First-principles data

When the band of the O-H stretch of hydrogen-bonded OH bonded to Si (the highest in wavenumber of 3 such; one mode per cell) at the reacting site before the step O-H* + (O)2Hf(NEtMe)2* → (O)3Hf(NEtMe)* + HNEtMe (earlier: Hf(NEtMe)4 binds at O-H and loses NEtMe as HNEtMe, then the grafted group loses NEtMe as HNEtMe to another O-H) on amorphous SiO$_2$ with 4.1 OH/nm² (1.5 nm² cell) is calculated with DFT (PBEsol) (remark: one small patch, and a learned potential made the glass), the mean length of the stretching bonds is 0.986 Å.